Task: estimate the HSE result for the Ge_{Si}–Mg_{Si} pair in 4H-silicon carbide in P63mc (Si(h) and Si(k) sites, total magnetization 3 μ_B (q = +1) and 2 μ_B (q = 0)) (remark: the pair isn't bound at some charges; such values missed their lab check).
Answer: full width at half maximum of the emission band at 0 K for electron capture at charge +1 0.33 eV

Task: estimate the HSE result for the Lu_{Hf}–Va_{O} pair in monoclinic hafnium oxide (on O bonded to 3 Hf at 2.08 Å on average, magnetization 1 μB per cell at charge 0 and 0 μB per cell at charge -1) (remark: the host also self-traps holes; such values missed their lab check).
Answer: emission linewidth at 0 K for hole capture by the -1 charge state 0.48 eV